First-principles data

Task: estimate the rev-vdW-DF2 result for hexagonal NbMoS2Se2 in P-6m2, no. 187 (+3% biaxial strain parallel to (0001), zero out-of-plane strain).
Answer: mean distance to the nearest neighbour 2.531 Å, shortest distance from Nb to its first shell of neighbours 2.500 Å and longest distance from Nb to its first shell of neighbours 2.500 Å

Task: estimate the PBE result for trigonal V2STe2 in P3m1, no. 156 (ε_biax = -2.4% in the (0001) plane) (remark: doubtful).
Answer: density of states within about 0.4 eV of the Fermi level 0.637 states/eV per atom, largest spin moment on one atom 0.941 μB and energy relative to the unstrained cell 18.35 meV/atom

Task: estimate the PBEsol result for monoclinic Ge2SiN4 in Cc, no. 9 ([010] axis strained by -3%, remaining dimensions unchanged).
Answer: lowest optical phonon at the zone centre (negative if imaginary) 158.8 cm⁻¹, mean electronic relative permittivity 5.312 and long-wavelength refractive index (mean over directions) 2.305

Task: estimate the HSE06 result for trigonal MgHgZn2O4 in P3m1, no. 156.
Answer: calculated smallest direct gap 0.931 eV